Simulation summary

uncovered (110) face of copper, surface Cu atom (bonded to 7 Cu, and to O of the adsorbate; level with the adsorbate-free surface's top heavy atom; one of 3 alike) beside the adsorbed product of the step MoO2Cl2 → MoO2Cl* + Cl*, coverage = 0.93/nm2 by r2SCAN ΔSCF on r2SCAN+rVV10 geometries (remark: its lab check passed, but had no case like this; not fully relaxed in its magnetic state; the product may have lower forms) => Cu 2p3/2 binding energy (referenced to the Fermi level, calibrated to one measured line) 932.49 eV, ΔE_B(Cu 2p3/2) relative to the substrate line -0.31 eV, initial-state part of BE(Cu 2p3/2) − BE(substrate Cu 2p3/2) -0.43 eV, final-state component of the Cu 2p3/2 CLS (referenced to the substrate line) 0.12 eV